DFT results

InMgSb in R3m was studied in PET-OMAD-S (machine-learned potential), where its volume equals 26.8 Å³/atom. hexagonal PtNi₃Si₂ in P6̄m2, No. 187 (at 3 GPa) was studied in r2SCAN, where its volume equals 11.7 Å³/atom. Within PBEsol, rhombohedral Cd₆Cu in R3̄, No. 148 is found to have a volume of 19.5 Å³/atom. Within PBEsol, tetragonal Sr₂RuSnO₆ in P4/mmm, No. 123 is found to have a volume of 12.7 Å³/atom.